Simulation summary

We ran r2SCAN+rVV10 on bismuth pentafluoride (C2/c) and found that its energy above hull is 17 meV/atom, its cohesive energy is 3.13 eV/atom, its density is 5.66 g/cm³ and its formation energy with spin-orbit coupling is -1.879 eV/atom. When BiF5 (I4/m) is measured, the density is 5.55 g/cm³ (298 K).
We ran DFT-r2SCAN on ZnGa3ON3 (P1) and found that its electron mass (at 14° from [1−11]) is 0.19 m_e and its electron mass (across that direction) is 0.18 m_e.
We ran r2SCAN+rVV10 on In2GaBi (P2_1/m) and found that its resistivity times mean free path along worst axis is 14.7 ×10⁻¹⁶ Ω m².
When AgCuP2S6 (C2/c) is calculated with r2SCAN+SOC, the valence spin splitting is 0.00 meV, the valence spin splitting coefficient α is 0.00 eV Å, the conduction spin splitting is 0.00 meV and the conduction spin splitting coefficient α is 0.00 eV Å.